Simulation summary

formula  space group  method  remark  result
tetragonal Ag2CaGe2  I4/mmm  WC  -  DOS near E_F (about ±0.2 eV) 0.293 states/eV per atom
rhombohedral ordered Ta1.5Nb1.5Pt  R32  r2SCAN  doubtful  ab-plane electron-phonon resistivity at room temperature 233.5 micro-ohm cm; ρ_ph(300 K) along c 203.7 micro-ohm cm; electron-phonon coupling constant λ 1.143; 300 K electron mean free path 1.130 nm